First-principles data

PET-OMat-S (machine-learned potential) run on CoRuAl (P3m1) finished: E_form = 0.0 eV/atom
r2SCAN+rVV10 run on RuCoCu2Al2 (Fmm2, orthorhombic) finished: net magnetic moment μ = 0.5 μB/atom